Computed values

HISS run on thortveitite-type In2Si2O7, niobium substitutional on silicon, Nb doping level: 25% (remark: doubtful: differences from other cells or methods may come from unequal k-meshes, smearings or other settings) finished: maximum local spin moment = 0.506 μB
HSE run on SrCuO6I (P312, #149), (11-20) surface plane, thickness t = 10.3 Å finished: theoretical E_g = 2.33 eV
optB88-vdW run on ordered Zr0.75Ti0.25Pd3 (P-3m1, #164) finished: DOS within ~0.4 eV of E_F = 0.294 states/eV per atom
r²SCAN run on Au5CuBi4, (110)-oriented slab, thickness of about 12 Å, with substitution of the outermost Bi by Sb finished: DOS within ~0.2 eV of E_F = 0.478 states/eV per atom
PET-OMat-S (machine-learned potential) run on SnSi3CGe3 (R3m, #160) finished: bulk elastic modulus = 78 GPa
HISS run on TiNb2Ge6 (C222, #21), (001) surface plane, thickness t = 6.8 Å finished: DOS within ~0.2 eV of E_F = 0.686 states/eV per atom
DD-r2SCANH run on MgHgI2 (P63/mmc) finished: theoretical width of the largest electronic gap close to E_F = 4.778 eV, theoretical gap between the highest occupied and lowest unoccupied levels = 4.778 eV
PET-OMat-S+D3(BJ) (machine-learned potential) run on ZrRuIrAl (F-43m, #216) finished: ΔE_f = -0.90 eV atom⁻¹
GGA-PBEsol run on Ba2AuO2Br (R-3m, #166), tellurium substitutional on bromine, substituted fraction x = 1/4 finished: total spin moment per cell = 1 μB, maximum local spin moment = 0.300 μB
GGA-PBEsol run on Rh4NiZnIn2 (P4/mmm, #123) finished: bulk elastic modulus = 194 GPa
HSE run on ordered InGaS1.5Se1.5 (C2, #5), (100) surface plane, thickness t = 19.0 Å finished: electron affinity = 5.25 eV
r²SCAN run on UWC2 (Pnma, #62), (001) surface plane, thickness t = 11.0 Å finished: surface energy σ = 3.15 J/m2
PBEsol+D3(BJ) run on InSn3Bi (P21/m, #11) finished: DOS within ~0.2 eV of E_F = 0.522 states/eV per atom
r2SCAN+D3(BJ) run on Sc4S3 (Cmmm), Te substituting for S (site 1 of 2), 1 in 12 finished: substitution energy = 2.50 eV
r²SCAN run on SrNiH6 (R-3m, #166), neutral hydrogen self-interstitial, simulation box of 32 atoms finished: theoretical width of the largest electronic gap close to E_F = 1.976 eV, theoretical gap between the highest occupied and lowest unoccupied levels = 0.000 eV
GGA-PBEsol run on HfFePtAl (F-43m), (110) surface, 4.4 Å film finished: net magnetization = 0.18 μB per atom